crystal & space group & theory & remark & longitudinal speed of sound in a polycrystal [km/s] & transverse speed of sound in a polycrystal [km/s] & elastic Debye temperature [K] & experiment \\
\hline
ordered AlP0.8As0.2 & Imm2 & r²SCAN & - & 7.671 & 4.380 & 525.9 & - \\
TaWRu & Amm2 & PBEsol & - & 5.077 & 2.607 & 347.9 & - \\
PtGeTe & Pmn21 & PBEsol & - & 4.300 & 2.301 & 276.2 & - \\
Ti3VRh2Pt2 & Fmmm & PBEsol & not the ground state; doubtful & 5.482 & 2.782 & 381.7 & - \\
Ti2Rh2Co3Ni & Fmmm & PBEsol & - & 6.660 & 3.709 & 537.3 & - \\
HfNi4Au & F-43m & PET-OMat-S (machine-learned potential) & - & 4.897 & 2.626 & 370.4 & - \\
ordered MgSe0.5Te0.5 & R-3m & PBEsol & - & 4.810 & 2.847 & 330.4 & - \\
Al2In3NAs4 & Cm & MACE-MPA-0 (machine-learned potential) & - & 4.550 & 2.315 & 268.9 & - \\
Ti6Rh2Mn3Co & I4mm & r²SCAN & - & 6.650 & 3.558 & 497.0 & - \\
Nb6BiSb & Pm-3 & PBEsol & - & 5.376 & 2.856 & 360.5 & - \\
CaMg2PdPt & Cmcm & PBEsol & - & 4.058 & 1.956 & 240.0 & - \\
ZrHf2C2 & Immm & PBEsol & - & 5.704 & 3.417 & 457.9 & - \\
ReCu4In & F-43m & PBEsol & - & 4.703 & 2.211 & 314.3 & - \\
Zr6NiInGa & P-6 & HSE12 & - & 5.386 & 3.048 & 367.2 & - \\
AgAuBi2O4 & C2/m & HSE06 & - & 2.870 & 1.523 & 191.6 & - \\
Ba2ZnSeO6 & Fm-3m & PET-OMat-S (machine-learned potential) & - & 5.258 & 2.616 & 369.1 & - \\
Nb3Pd & Pm-3n & PET-OMAD-S (machine-learned potential) & - & 5.322 & 2.685 & 349.2 & - \\
TiNb2Mo3 & Amm2 & PBEsol & - & 5.778 & 2.711 & 360.2 & - \\
cubic SrF2 & Fm-3m & PBEsol & - & 5.245 & 2.815 & 371.5 & longitudinal speed of sound 5.208 km/s (fluorite, 300 K, Hill average of single-crystal constants, ultrasonic pulse), transverse speed of sound 2.856 km/s (fluorite, 295 K, Hill average of single-crystal constants, ultrasonic pulse), Debye temperature 380 K \\
CaMgTi4O8 & Amm2 & GFN1-xTB (tight binding) & - & 6.738 & 3.778 & 621.4 & - \\
PdPtAu2Cu2In2 & C222 & r²SCAN & - & 3.758 & 1.469 & 196.6 & - \\
CuAg & Fd-3m & EAM (force field) & - & 4.105 & 1.901 & 258.9 & - \\
Sr2YLuAg2Se6 & Cm & PBEsol & - & 3.835 & 2.080 & 236.8 & - \\
WVSiGe3 & Cm & PBEsol & - & 6.255 & 3.892 & 527.8 & - \\